[r²SCAN] In₄As₂NP (Cm), at a pressure of 2 GPa: atomic volume = 23.5 Å3/atom
[HSE] RbCrSe2 (I-4m2): atomic volume = 29.1 Å3/atom
[TM] SrSiO₃ (Pm3̄m), +3% uniaxial strain parallel to [110]: E(ε) − E(0) = 10.32 meV/atom, longitudinal stress in uniaxial tension (+) or compression (−) = 10.93 GPa
[LDA] Y₂Cl₂I₃Br (P1): hole eff. mass (directional harmonic avg.) = 0.986 m_0
[MVS] HfZr₂PtS₈ (C2/m) (remark: doubtful): electron effective mass m* = 0.48 m_0
[r²SCAN] Li₂SnO₃ (C2/c): E_form = -1.99 eV atom⁻¹
[HSE06+D3] In₂Ga₂S₃Se (P3m1), at a pressure of 4.5 GPa: calculated Eg = 1.73 eV
[r2SCAN+D3(BJ)] Nb₃SeTe₈ (C2/m) (remark: without LO-TO splitting): highest phonon wavenumber at q = 0 (without LO–TO splitting) = 241 1/cm